Simulation summary

## carborundum (#25), N_{C} (next to 4 C), +2.4% (010) epitaxial strain, dopant fraction 1/16
SevenNet-0 (machine-learned potential) results
energy of substitution: 1.20 eV

## PbCdS₂ (#166), Bi_{Pb}, 1/7 substitution
GGA-PBEsol results
remark: doubtful
energy of substitution: 1.01 eV

## Mo₃VS₈ (#44), Nb_{Mo} (site 2 of 2), 1/6 substitution
PBE+D3(BJ) results
energy of substitution: -0.36 eV

## YScInN₃ (#156), Pb_{In}, 1/4 substitution
PET-OMat-S+D3(BJ) (machine-learned potential) results
energy of substitution: 2.14 eV

## CoNi₃Si₈ (#47), Mn_{Ni} (site 1 of 2), 1/6 substitution
DFT-LDA results
remark: doubtful: it includes the strain energy of another functional's geometry
energy of substitution: 0.35 eV

## ZrSnS₄ (#10), P_{S} (next to 1 Sn and 2 Zr), 1/16 substitution
PBE+D3(BJ) results
energy of substitution: 1.81 eV

## hafnium titanate (#8), Nb_{Ti} (6-fold site), 1/8 substitution
MACE-MPA-0+D3(BJ) (machine-learned potential) results
energy of substitution: 0.85 eV

## CuAlCr4S8 (I-4m2), Sb substituting for S (next to 3 Cr and 1 Cu), 1 in 16
RPBE results
remark: doubtful: it includes the strain energy of another functional's geometry
energy of substitution: 2.52 eV